Simulation summary

Task: estimate the PET-OMAD, anharmonic (SCPH), on a structure that the potential relaxed and DFT didn't result for Sr3CaS4 (space group Cmmm) (temperature: 300).
Answer: lattice anharmonicity σ at 300 K (SCPH with a machine-learned force field, zero-point effects omitted) 0.22